DFT results

B2GP-PLYP-D3(BJ)//ωB97X-D3(BJ) predicts that gaseous SiH2MeCl (name: chloro(methyl)silane) (remark: the ion is at best metastable) has an EA_adiab of -0.62 eV.